{"formula": "rhombohedral Bi2I2Sn", "sg": "R-3m, #166", "xc": "HSE06", "calculated direct band gap [eV]": 0.11}